DFT results

RhF2* → RhF* + F* on Al/Rh-terminated RhAl(110)
functional: rev-vdW-DF2
remark: this method missed its lab check; further bonds break past the saddle
reaction barrier measured from the adsorbed reactant: 0.46 eV

first transition state in the aqueous cleavage of the Si-H bond of Si(OH)2F-H by water, 3 further explicit waters, in pure water, associative path; at this point: Si-O forms and 2 H transfers
functional: ωB97M-V/SMD//B3LYP-D4
WBI(Si–H_leaving): 0.82
IAO charge on the central Si atom: 1.67 e
partial charge on the leaving hydrogen from intrinsic atomic orbital analysis: -0.25 e
WBI of the forming Si–O bond: 0.51

OH- and H-passivated Si(100)-2×1 (one of each per dimer, OH lining one side of the row and H the other), surface Si atom (bonded to O and 2 Si, and to O of the adsorbate; 1.5 Å below the adsorbate-free surface's top heavy atom) beside reacted MoO2Cl2 (inserted into a surface Si-Si bond), coverage 0.85 per nm²
functional: HSE06 ΔSCF on r2SCAN+rVV10 geometries
remark: its lab check passed, but had no case like this; other products may be lower
Si 2p3/2 core-level binding energy (CLBE, from the surface's pre-adsorption vacuum level, aligned to one measured peak): 105.47 eV
Si 2p3/2 BE shift from the substrate signal: 1.79 eV

third transition state in the aqueous cleavage of the In-O bond of In(OH)F(H2O)-OIn(OH)2(H2O) (a cluster model of In2O3) by H2O2 (keeping its O-O bond), 3 further explicit waters, etchant at 1 mol/L, a path on which the metal first binds the new group; at this point: In-O breaks and H transfer
functional: B3LYP-D4/C-PCM
distance between the central In and the leaving O: 2.997 angstrom
absolute value of the imaginary frequency: 102 1/cm

m-ZrO2(-111) hydroxylated with 4.5 bridging OH nm⁻², reaction [C4H8O]H* + Ru(EtCp)2 → [C4H8O]Ru(EtCp)* + EtCpH (Ru(EtCp)2 = bis(ethylcyclopentadienyl)ruthenium) at a full inhibitor layer of butanal (bound by butanal + H* → C4H9O*; 3.0 per nm²), 1.33 nm² cell
functional: optB88-vdW//r2SCAN+rVV10
remark: not checked against measurements
energy of the adsorbed products relative to the separated reactants: 0.75 eV

aqueous-phase scission of the tin–oxygen bond in Sn(OH)3-OSn(OH)3 (a molecular model for SnO2) by H2SO4, 3 further explicit waters, etchant at 1 mol/L, its parts already together, a path on which the metal first binds the new group
functional: ωB97M-V/SMD//B3LYP-D4
remark: this method missed its lab check; the metal has fewer neighbors than in many solids, so may react far more easily than its film; the metal may hold too few waters; ωB97M-V's barriers on metals are below measured ones; forms with a further bridge, which can be much lower, were left out
free energy of activation ΔG_act (25 °C, max. rise from reactants or any prior minimum): 53.9 kJ mol⁻¹
per-bond log10 TST rate (rate in s⁻¹) for 1 M preassociated etchant at T = 25 °C: 3.4

amorphous InGaZnO_x (In/Ga/Zn molar ratio 4/2/3), O atom (neighbours Zn at 2.00 Å (which has 4 O), Zn at 2.04 Å (4 O), Zn at 2.05 Å (4 O), In at 2.11 Å (4 O)), defect-free, quenched sample 4, 1 eV broadening, energy scale calibrated to ZnO's measured peak
functional: LAK with a full core hole on r2SCAN geometries
remark: such values missed their lab check; a learned potential made the glass
oxygen K-edge photoabsorption onset (defined by σ reaching 0.25 Mb): 531.45 eV
center of mass of the O K-edge XAS spectrum between 528 and 548 eV: 538.18 eV
E_peak (O K-edge XAS, peak 1 of 3): 532.6 eV
O K-edge absorption peak energy (2nd of 3 peaks): 537.7 eV
E_peak (O K-edge absorption, peak 3 of 3): 542.1 eV

amorphous In-Ga-Zn oxide (In:Ga:Zn = 1:1:2), Ga atom (neighbours O at 1.84, 1.87 and 1.88 Å; H at 1.56 Å; nearest metal Zn at 2.94 Å; 1.56 Å from the defect) at interstitial H (charge -1; as H on metal; nearest metals Ga at 1.6 Å, Ga at 2.4 Å, In at 2.4 Å, Zn at 2.5 Å and Zn at 3.2 Å)
functional: LAK ΔSCF on r2SCAN geometries
remark: not checked against measurements; a learned potential made the glass; usually not the lowest form at this charge; without the cell's charged background, about 0.2 eV higher per unit of positive charge
ΔBE(Ga 2p) relative to the Ga mean in the defect-free film: -0.36 eV

CHCHCHCHC adsorbed on Si-terminated hexagonal MoSi2(10-11)
functional: optB88-vdW//rev-vdW-DF2
remark: the same calculation in rev-vdW-DF2 missed its lab check
formation energy relative to CH4(g) and H2(g): 4.93 eV

OH-terminated α-Al2O3(0001) with a bridging-OH coverage of 15.3 per nm², reaction O-H* + O-MoF5* → (O)2MoF4* + HF (later ligand exchange; following O-H* + MoF6 → O-MoF5* + HF; the grafted Mo is bonded to one O of the surface), 1.37 nm² cell
functional: r2SCAN+rVV10
R(H-F) in the transition-state geometry, new bond: 1.09 angstrom
R(Mo-O) in the transition-state geometry, new bond: 1.98 angstrom
R(O-H) in the transition-state geometry, bond broken: 1.27 angstrom
R(Mo-F) in the transition-state geometry, bond broken: 2.26 angstrom
lower bound on ν‡ (imaginary mode, absolute value): 457 1/cm

planar-constrained layered hexagonal phase of GaN with 2.08% of the cations replaced by Mg and 2.08% of the anions by O, stress-free, one quasi-random Ga47MgN47O cell
functional: r²SCAN
remark: not checked against measurements
ΔE vs. wurtzite (B4): 473.6 meV per formula unit

La2PBr2 (P-3m1, trigonal), r2SCAN structure
functional: PBEsol + Boltzmann transport with a constant mean free path
remark: not checked against measurements; without dispersion, so weakly bound layers or chains may lie too far apart
orbital MR (B ⊥ I, Bλ = 100 T nm, three-axis average): 0.44 %
orbital MR (B ⊥ I, Bλ = 1000 T nm, three-axis average): 30 %
orbital Δρ/ρ (B ∥ I, three-axis average, Bℓ = 100 T nm): 0.16 %
orbital Δρ/ρ (B ∥ I, three-axis average, Bℓ = 1000 T nm): 12 %

the aqueous cleavage of the Ti-N bond of Ti(OOH)(OH)2-NHTi(OH)3 (a cluster model of titanium nitride in peroxide) by water, 3 further explicit waters, in pure water, hydrolysis
functional: ωB97M-V/SMD//B3LYP-D4
remark: this method missed its lab check; includes the metal's uptake of water; the metal may hold too few waters; forms with a further bridge, which can be much lower, were left out
E_el(reactant complex) − E_el(separated reactants): -81.3 kJ mol⁻¹
electronic energy of the transition state relative to the separated reactants (Ti-O forms, Ti-N breaks and H transfer): -52.2 kJ/mol
electronic energy of the product complex relative to the isolated reactants: -137.7 kJ mol⁻¹

monoclinic hafnium oxide, nearest-neighbor Zr_Hf–N_i pair, charge +2, C1 symmetry, local vibrational mode: the 2nd highest of 2, an asymmetric O-N-O stretch
functional: RPBE at r2SCAN's lattice
remark: its lab check passed, but had no case like this
harmonic frequency: 890 1/cm

clean (110) facet of W, reaction HfCl4 → HfCl3* + Cl* at a full inhibitor layer of (dimethylamino)trimethylsilane (bound by SiMe3(NMe2) → SiC5H14N* + ½ H2; 2.0 per nm²), less one molecule per cell,, 1.48 nm² cell
functional: rev-vdW-DF2//r2SCAN+rVV10
remark: not checked against measurements
E_TS relative to the separated reactants: -3.05 eV
energy barrier with respect to the adsorbed state: 0.25 eV
transition-state destabilization by the inhibitor (positive if raised), inhibited minus uninhibited surface at their respective best sites: -0.43 eV
energy of the adsorbed products relative to the separated reactants: -3.11 eV

gas-phase ligand-exchange reaction AlH(CH3)2 + Al(C2H5)3 → AlH(C2H5)(CH3) + Al(C2H5)2(CH3)
functional: ωB97X-D3(BJ)
r_Al–C (new bond in product 1): 1.96 angstrom
Al–C Mayer bond order in the first product (new bond): 1.02
Hirshfeld charge q(Al) in the first product: 0.55 e
d(Al–C) of the new bond in the second product: 1.96 angstrom
Mayer bond index for the Al-C bond formed in the second product: 1.08
partial atomic charge of aluminum in the second product (Hirshfeld method): 0.58 e

fluorinated rutile SnO2(110) (9.3 F/nm²), reaction SnCl2* + 2 F* → Sn vacancy + SnF2Cl2(g) at a top Sn atom (originally bonded to 5 O and 1 F), 1.29 nm² cell
functional: r2SCAN+rVV10
remark: not checked against measurements; a state may be metastable; sensitive to the slab's thickness
etch product desorption energy: 2.88 eV

clean Mo(110) single-crystal surface, ordered monolayer of the phosphonic acid C18H39O3P (R-PO(OH)2 → RPO3H* + ½ H2, R = octadecyl), 3.58 molecules per nm², 1 per cell
functional: BEEF-vdW on rev-vdW-DF2 geometries
remark: not checked against measurements
reaction energy per molecule relative to the uncoated surface and gas-phase molecules (negative = favorable): -3.47 eV
bare-surface work function Φ_0: 4.79 eV

β-Ga2O3 (C2/m), C on O's site next to N on O's site, charge -1, at a 3-fold site of O, C1 but nearly Cs symmetry, local vibrational mode: the highest of 2
functional: HSE06 at r2SCAN's lattice
remark: its lab check passed, but had no case like this; may lie within the host's longitudinal optical band
harmonic frequency: 834 1/cm

gas-phase reaction TiCp(OMe)3 + NH3 → TiCp(NH2)(OMe)2 + MeOH
functional: transition-state theory on r2SCAN-D4//PBE0-D3(BJ)
remark: not checked against measurements; the saddle lies below the separated products; the barrier from the reactants' complex may be much higher
log10 of the pseudo-first-order rate constant in s⁻¹ at 100 Pa of co-reactant and 200 °C: -5.5
log10 of the pseudo-first-order rate constant in s⁻¹ at 100 Pa of co-reactant and 300 °C: -4.2
log10 of the pseudo-first-order rate constant in s⁻¹ at 100 Pa of co-reactant and 400 °C: -3.2

YCu2Si2 (I4/mmm, tetragonal)
functional: r2SCAN + SOC
remark: not checked against measurements
electron-phonon coupling parameter: 0.225
transport electron-phonon coupling constant λ_tr along a: 0.240
λ_tr along the c axis: 0.231
ω_log: 22.3 meV

InAl7N8 (Cm), O on N's site, an ordered alloy, on the 4b site with 3 Al + 1 In neighbours at a mean 1.92 Å
functional: DD-RSH-CAM
remark: a lower state may be missing; a charge may not be stable; this method missed its lab check on levels
free-to-bound emission linewidth at 300 K (hole capture in charge state 0): 0.69 eV

the gas-phase dissociation triaz⁻ → (CH3)2CHNN + NiPr⁻, parent molecule: the neutral radical of the 1,3-diisopropyltriazenido ligand
functional: ωB97M-V//ωB97X-D3(BJ)
remark: not checked against measurements
dissociation energy D_0: 3.29 eV

amorphous Si2N2O, reaction Si-N + HF → Si-F + H-N of one molecule with one Si-N bond, at one 1.73 Å bond picked for a low transition state, with the attacked Si bonded to 3 O and 1 N, and the leaving N to 3 Si at angles of 116° and 123° to the bond
functional: rev-vdW-DF2 on r2SCAN+rVV10 geometries
remark: the same calculation in r2SCAN+rVV10 missed its lab check on reaction energies; a learned potential made the glass; the attacked bond doesn't fully break
energy of the product minus that of the free molecule plus the empty glass: -0.39 eV

P42/nmc ZrO2 containing 6.25 cation% Al, 6.25 cation% Gd and compensating vacancies on 3.12% of O sites, stress-free, one quasi-random Zr28Al2Gd2O62 cell
functional: HSE06 on r2SCAN+rVV10 geometries
remark: the same calculation in r2SCAN+rVV10 missed its lab check; a more distorted form of the stress-free polar phase is lower
energy referenced to the polar Pca21 structure: -53.5 meV per formula unit

bare TiN(100), reaction MoO2Br2 → MoO2Br2* (between the inhibitors) at a full inhibitor layer of aniline (bound by aniline → C6H6N* + ½ H2; 4.5 per nm²), 1.78 nm² cell, gas at 10 Pa
functional: transition-state theory on r2SCAN+rVV10
remark: not checked against measurements; from a constrained structure, not a true saddle; its electronic state is in doubt; the top may be a constrained point on the way into the layer; with estimated vibrations
Arrhenius E_a of the reaction from the adsorbed state at 400 °C: 0.90 eV
log10 of the first-order pre-exponential factor for reaction of the adsorbed species in s⁻¹ at 400 °C: 12.2
log10 of the surface reaction rate constant relative to the adsorbed state, k in s⁻¹, T = 400 °C: 5.4

tetragonal P42/nmc HfO2 co-doped with Nb on 6.25% of cation sites and N on 3.12% of anion sites, stress-free, one quasi-random Hf30Nb2O62N2 cell
functional: GGA-PBEsol
remark: the same calculation in r2SCAN+rVV10 missed its lab check; the tetragonal cell has distorted in this method
energy referenced to the polar Pca21 structure: 63.7 meV per formula unit

gas-phase reaction GeH3(SiH3) → GeH2 + SiH4
functional: transition-state theory on ωB97M-V//PBE0-D3(BJ)
remark: not checked against measurements; the saddle lies below the separated products
log10(k∞/s⁻¹) at 200 °C: -3.2
log10(k∞/s⁻¹) at 300 °C: -0.2
log10(k∞/s⁻¹) at 400 °C: 1.8

4H-silicon carbide (P6_3mc, hexagonal), point defect Ca_Si, on the quasi-cubic site of Si, net spin 1 μB at charge +1 and 2 μB at charge 0
functional: DD-r2SCAN
remark: the spin is unsure; may be a broken-symmetry spin state
mass-weighted lattice relaxation ΔQ between the +1 and 0 charge states: 1.13 amu^½ Å
maximum atomic displacement between charge states +1 and 0: 0.12 angstrom

amorphous InGaZnO4 (a-InGaZnO4), O atom (bonded to 2 In and 2 Zn; 3.88 Å from the defect) at an O vacancy (charge +2; the missing O was bonded to 1 In, 1 Ga and 1 Zn; nearest metals Ga at 2.3 Å, In at 2.5 Å, Zn at 2.7 Å, Ga at 2.7 Å and Ga at 3.2 Å)
functional: r²SCAN
remark: such values missed their lab check; a learned potential made the glass
C_Q (e²qQ/h) of ¹⁷O: -1.68 MHz
EFG asymmetry parameter η: 0.75

2,2,6,6-tetramethyl-3,5-heptanedione (enol) adsorbed on amorphous SiO2 with 4.1 Si-CH3 per nm², coverage 0.34 per nm², reacted: C12H23O2 (with CH3 from the surface, on Si)
functional: rev-vdW-DF2//r2SCAN+rVV10
remark: not checked against measurements; one small patch, and a learned potential made the glass; other products may be lower
reactive chemisorption energy, gas-phase reference (negative = exothermic): -0.99 eV

the reaction SiBr* + H* → HBr* + Si* on Si-terminated TaSi2(10-12)
functional: optB88-vdW//rev-vdW-DF2
remark: not checked against measurements
Δ_rE for separately adsorbed species: 1.28 eV